DFT results

When monoclinic PdSeCl (C2/m) is calculated with r2SCAN+rVV10, harmonic, the lowest zone-centre optical mode frequency calculated with r2SCAN (negative if imaginary) is 46 cm^-1, the max. phonon frequency at q = 0 (r2SCAN, without NAC) is 292 cm^-1, the softest cell-doubling zone-boundary phonon in r2SCAN (imaginary frequencies given as negative) is 17 cm^-1, the frequency of the most unstable phonon mode from r2SCAN (negative, or 0 if all modes are stable) is 0 cm^-1, the maximum phonon frequency (r2SCAN) is 295 cm^-1 and the mode-averaged phonon frequency ω_avg from the r2SCAN meta-GGA is 168 cm^-1.
We ran r2SCAN, harmonic on Li4BaTe3 (P4/mmm) (element: Ba) and found that its lowest zone-centre optical mode frequency calculated with r2SCAN (negative if imaginary) is 47 cm^-1, its max. phonon frequency at q = 0 (r2SCAN, without NAC) is 388 cm^-1, its softest cell-doubling zone-boundary phonon in r2SCAN (imaginary frequencies given as negative) is 23 cm^-1, its frequency of the most unstable phonon mode from r2SCAN (negative, or 0 if all modes are stable) is 0 cm^-1, its maximum phonon frequency (r2SCAN) is 406 cm^-1 and its mode-averaged phonon frequency ω_avg from the r2SCAN meta-GGA is 186 cm^-1.
We ran r2SCAN+rVV10, harmonic on monoclinic Li3AsF6 (C2/m) and found that its lowest zone-centre optical mode frequency calculated with r2SCAN (negative if imaginary) is 36 cm^-1, its max. phonon frequency at q = 0 (r2SCAN, without NAC) is 690 cm^-1, its softest cell-doubling zone-boundary phonon in r2SCAN (imaginary frequencies given as negative) is 2 cm^-1, its frequency of the most unstable phonon mode from r2SCAN (negative, or 0 if all modes are stable) is 0 cm^-1, its maximum phonon frequency (r2SCAN) is 714 cm^-1 and its mode-averaged phonon frequency ω_avg from the r2SCAN meta-GGA is 312 cm^-1.
When hexagonal SbCl5 (P63/mmc) is calculated with r2SCAN+D4, harmonic, the lowest zone-centre optical mode frequency calculated with r2SCAN (negative if imaginary) is -13 cm^-1, the max. phonon frequency at q = 0 (r2SCAN, without NAC) is 383 cm^-1, the softest cell-doubling zone-boundary phonon in r2SCAN (imaginary frequencies given as negative) is -13 cm^-1, the frequency of the most unstable phonon mode from r2SCAN (negative, or 0 if all modes are stable) is -13 cm^-1 and the maximum phonon frequency (r2SCAN) is 402 cm^-1.
We ran r2SCAN, harmonic on tetragonal KLiFeSe2 (I-4m2) (element: Fe) and found that its lowest zone-centre optical mode frequency calculated with r2SCAN (negative if imaginary) is 79 cm^-1, its max. phonon frequency at q = 0 (r2SCAN, without NAC) is 387 cm^-1, its softest cell-doubling zone-boundary phonon in r2SCAN (imaginary frequencies given as negative) is -24 cm^-1 and its maximum phonon frequency (r2SCAN) is 405 cm^-1.
We ran r2SCAN, harmonic on full-Heusler Na2TlSb and found that its lowest zone-centre optical mode frequency calculated with r2SCAN (negative if imaginary) is 25 cm^-1, its max. phonon frequency at q = 0 (r2SCAN, without NAC) is 159 cm^-1, its softest cell-doubling zone-boundary phonon in r2SCAN (imaginary frequencies given as negative) is -34 cm^-1, its frequency of the most unstable phonon mode from r2SCAN (negative, or 0 if all modes are stable) is -34 cm^-1 and its maximum phonon frequency (r2SCAN) is 183 cm^-1.
We ran r2SCAN+D4, harmonic on triclinic (SOCl2)2(Cl2) (P-1) and found that its lowest zone-centre optical mode frequency calculated with r2SCAN (negative if imaginary) is 34 cm^-1, its max. phonon frequency at q = 0 (r2SCAN, without NAC) is 1231 cm^-1, its softest cell-doubling zone-boundary phonon in r2SCAN (imaginary frequencies given as negative) is 13 cm^-1, its frequency of the most unstable phonon mode from r2SCAN (negative, or 0 if all modes are stable) is 0 cm^-1, its maximum phonon frequency (r2SCAN) is 1237 cm^-1 and its mode-averaged phonon frequency ω_avg from the r2SCAN meta-GGA is 251 cm^-1.
We ran r2SCAN+rVV10, harmonic on cubic K2TlBiCl6 (Fm-3m) and found that its lowest zone-centre optical mode frequency calculated with r2SCAN (negative if imaginary) is -68 cm^-1, its max. phonon frequency at q = 0 (r2SCAN, without NAC) is 280 cm^-1, its softest cell-doubling zone-boundary phonon in r2SCAN (imaginary frequencies given as negative) is -67 cm^-1, its frequency of the most unstable phonon mode from r2SCAN (negative, or 0 if all modes are stable) is -68 cm^-1 and its maximum phonon frequency (r2SCAN) is 280 cm^-1.
We ran r2SCAN+rVV10, harmonic on orthorhombic Ca4SeS3 (Cmmm) and found that its lowest zone-centre optical mode frequency calculated with r2SCAN (negative if imaginary) is 110 cm^-1, its max. phonon frequency at q = 0 (r2SCAN, without NAC) is 283 cm^-1, its softest cell-doubling zone-boundary phonon in r2SCAN (imaginary frequencies given as negative) is 77 cm^-1, its frequency of the most unstable phonon mode from r2SCAN (negative, or 0 if all modes are stable) is 0 cm^-1, its maximum phonon frequency (r2SCAN) is 337 cm^-1 and its mode-averaged phonon frequency ω_avg from the r2SCAN meta-GGA is 191 cm^-1.
We ran r2SCAN, harmonic on cubic Li2BaSn (Fm-3m) and found that its lowest zone-centre optical mode frequency calculated with r2SCAN (negative if imaginary) is 79 cm^-1, its max. phonon frequency at q = 0 (r2SCAN, without NAC) is 248 cm^-1, its softest cell-doubling zone-boundary phonon in r2SCAN (imaginary frequencies given as negative) is 25 cm^-1, its frequency of the most unstable phonon mode from r2SCAN (negative, or 0 if all modes are stable) is 0 cm^-1, its maximum phonon frequency (r2SCAN) is 270 cm^-1 and its mode-averaged phonon frequency ω_avg from the r2SCAN meta-GGA is 158 cm^-1.
When cubic IrPSe (P213) is calculated with r2SCAN+rVV10, harmonic, the lowest zone-centre optical mode frequency calculated with r2SCAN (negative if imaginary) is 131 cm^-1, the max. phonon frequency at q = 0 (r2SCAN, without NAC) is 426 cm^-1, the softest cell-doubling zone-boundary phonon in r2SCAN (imaginary frequencies given as negative) is 88 cm^-1, the frequency of the most unstable phonon mode from r2SCAN (negative, or 0 if all modes are stable) is 0 cm^-1, the maximum phonon frequency (r2SCAN) is 436 cm^-1 and the mode-averaged phonon frequency ω_avg from the r2SCAN meta-GGA is 257 cm^-1.
When CsK4Cl5 (Pmmn) is calculated with r2SCAN+rVV10, harmonic, the lowest zone-centre optical mode frequency calculated with r2SCAN (negative if imaginary) is 15 cm^-1, the max. phonon frequency at q = 0 (r2SCAN, without NAC) is 208 cm^-1, the softest cell-doubling zone-boundary phonon in r2SCAN (imaginary frequencies given as negative) is 10 cm^-1, the frequency of the most unstable phonon mode from r2SCAN (negative, or 0 if all modes are stable) is 0 cm^-1, the maximum phonon frequency (r2SCAN) is 216 cm^-1 and the mode-averaged phonon frequency ω_avg from the r2SCAN meta-GGA is 113 cm^-1.
We ran r2SCAN, harmonic on Zr2Si (I4/mcm) and found that its lowest zone-centre optical mode frequency calculated with r2SCAN (negative if imaginary) is 151 cm^-1, its max. phonon frequency at q = 0 (r2SCAN, without NAC) is 339 cm^-1, its softest cell-doubling zone-boundary phonon in r2SCAN (imaginary frequencies given as negative) is 107 cm^-1, its frequency of the most unstable phonon mode from r2SCAN (negative, or 0 if all modes are stable) is 0 cm^-1, its maximum phonon frequency (r2SCAN) is 340 cm^-1 and its mode-averaged phonon frequency ω_avg from the r2SCAN meta-GGA is 212 cm^-1.
When LiReMn2H6 (Fm-3m) is calculated with harmonic phonons (r2SCAN+rVV10, with PBE+U's Born charges), the lowest zone-centre optical mode frequency calculated with r2SCAN (negative if imaginary) is -549 cm^-1, the max. phonon frequency at q = 0 (r2SCAN, without NAC) is 2273 cm^-1, the softest cell-doubling zone-boundary phonon in r2SCAN (imaginary frequencies given as negative) is -537 cm^-1, the frequency of the most unstable phonon mode from r2SCAN (negative, or 0 if all modes are stable) is -549 cm^-1 and the maximum phonon frequency (r2SCAN) is 2273 cm^-1.
When monoclinic LiBeBO3 (Cc) is calculated with r2SCAN, harmonic, the lowest zone-centre optical mode frequency calculated with r2SCAN (negative if imaginary) is 316 cm^-1, the max. phonon frequency at q = 0 (r2SCAN, without NAC) is 1052 cm^-1, the softest cell-doubling zone-boundary phonon in r2SCAN (imaginary frequencies given as negative) is 145 cm^-1, the frequency of the most unstable phonon mode from r2SCAN (negative, or 0 if all modes are stable) is 0 cm^-1, the maximum phonon frequency (r2SCAN) is 1268 cm^-1 and the mode-averaged phonon frequency ω_avg from the r2SCAN meta-GGA is 616 cm^-1.
We ran r2SCAN, harmonic on cubic BaSrZrTiO6 (F-43m) and found that its lowest zone-centre optical mode frequency calculated with r2SCAN (negative if imaginary) is -68 cm^-1, its max. phonon frequency at q = 0 (r2SCAN, without NAC) is 814 cm^-1, its softest cell-doubling zone-boundary phonon in r2SCAN (imaginary frequencies given as negative) is 38 cm^-1, its frequency of the most unstable phonon mode from r2SCAN (negative, or 0 if all modes are stable) is -68 cm^-1 and its maximum phonon frequency (r2SCAN) is 814 cm^-1.
We ran r2SCAN, harmonic on cubic Ra2LaPaO6 (Fm-3m) and found that its lowest zone-centre optical mode frequency calculated with r2SCAN (negative if imaginary) is -144 cm^-1, its max. phonon frequency at q = 0 (r2SCAN, without NAC) is 756 cm^-1, its softest cell-doubling zone-boundary phonon in r2SCAN (imaginary frequencies given as negative) is -132 cm^-1, its frequency of the most unstable phonon mode from r2SCAN (negative, or 0 if all modes are stable) is -144 cm^-1, its maximum phonon frequency (r2SCAN) is 756 cm^-1 and its octahedral rotation mode frequency (r2SCAN, negative means imaginary) is -144 cm^-1.
We ran r2SCAN, harmonic on hexagonal RaCO3 (P63mc) and found that its lowest zone-centre optical mode frequency calculated with r2SCAN (negative if imaginary) is 68 cm^-1, its max. phonon frequency at q = 0 (r2SCAN, without NAC) is 1437 cm^-1, its softest cell-doubling zone-boundary phonon in r2SCAN (imaginary frequencies given as negative) is 46 cm^-1, its frequency of the most unstable phonon mode from r2SCAN (negative, or 0 if all modes are stable) is 0 cm^-1, its maximum phonon frequency (r2SCAN) is 1530 cm^-1 and its mode-averaged phonon frequency ω_avg from the r2SCAN meta-GGA is 496 cm^-1.
We ran r2SCAN+rVV10, harmonic on orthorhombic Cs6AuSbTe (Imm2) and found that its lowest zone-centre optical mode frequency calculated with r2SCAN (negative if imaginary) is 26 cm^-1, its max. phonon frequency at q = 0 (r2SCAN, without NAC) is 88 cm^-1, its softest cell-doubling zone-boundary phonon in r2SCAN (imaginary frequencies given as negative) is 13 cm^-1, its frequency of the most unstable phonon mode from r2SCAN (negative, or 0 if all modes are stable) is 0 cm^-1, its maximum phonon frequency (r2SCAN) is 99 cm^-1 and its mode-averaged phonon frequency ω_avg from the r2SCAN meta-GGA is 51 cm^-1.
When hexagonal NaMn2CrO6 (P63/mcm) is calculated with harmonic phonons (r2SCAN+rVV10, with PBE+U's Born charges), the lowest zone-centre optical mode frequency calculated with r2SCAN (negative if imaginary) is 16 cm^-1, the max. phonon frequency at q = 0 (r2SCAN, without NAC) is 675 cm^-1, the softest cell-doubling zone-boundary phonon in r2SCAN (imaginary frequencies given as negative) is 11 cm^-1, the frequency of the most unstable phonon mode from r2SCAN (negative, or 0 if all modes are stable) is 0 cm^-1, the maximum phonon frequency (r2SCAN) is 677 cm^-1 and the mode-averaged phonon frequency ω_avg from the r2SCAN meta-GGA is 406 cm^-1.
We ran r2SCAN+rVV10, harmonic on CsBr2F (P4/mmm) and found that its lowest zone-centre optical mode frequency calculated with r2SCAN (negative if imaginary) is -29 cm^-1, its max. phonon frequency at q = 0 (r2SCAN, without NAC) is 278 cm^-1, its softest cell-doubling zone-boundary phonon in r2SCAN (imaginary frequencies given as negative) is -31 cm^-1, its frequency of the most unstable phonon mode from r2SCAN (negative, or 0 if all modes are stable) is -31 cm^-1 and its maximum phonon frequency (r2SCAN) is 323 cm^-1.
When monoclinic Sc2GeF8 (Cc) is calculated with r2SCAN+rVV10, harmonic, the lowest zone-centre optical mode frequency calculated with r2SCAN (negative if imaginary) is 34 cm^-1, the max. phonon frequency at q = 0 (r2SCAN, without NAC) is 659 cm^-1, the softest cell-doubling zone-boundary phonon in r2SCAN (imaginary frequencies given as negative) is -64 cm^-1, the frequency of the most unstable phonon mode from r2SCAN (negative, or 0 if all modes are stable) is -64 cm^-1 and the maximum phonon frequency (r2SCAN) is 674 cm^-1.
When trigonal RbBi2BrF6 (P-3m1) is calculated with r2SCAN+rVV10, harmonic, the lowest zone-centre optical mode frequency calculated with r2SCAN (negative if imaginary) is -32 cm^-1, the max. phonon frequency at q = 0 (r2SCAN, without NAC) is 494 cm^-1, the softest cell-doubling zone-boundary phonon in r2SCAN (imaginary frequencies given as negative) is -31 cm^-1, the frequency of the most unstable phonon mode from r2SCAN (negative, or 0 if all modes are stable) is -32 cm^-1 and the maximum phonon frequency (r2SCAN) is 497 cm^-1.
When orthorhombic Cs2KOsO6 (Fmm2) is calculated with harmonic phonons (r2SCAN, with PBEsol's Born charges), the lowest zone-centre optical mode frequency calculated with r2SCAN (negative if imaginary) is 63 cm^-1, the max. phonon frequency at q = 0 (r2SCAN, without NAC) is 851 cm^-1, the softest cell-doubling zone-boundary phonon in r2SCAN (imaginary frequencies given as negative) is 44 cm^-1, the frequency of the most unstable phonon mode from r2SCAN (negative, or 0 if all modes are stable) is 0 cm^-1, the maximum phonon frequency (r2SCAN) is 858 cm^-1 and the mode-averaged phonon frequency ω_avg from the r2SCAN meta-GGA is 279 cm^-1.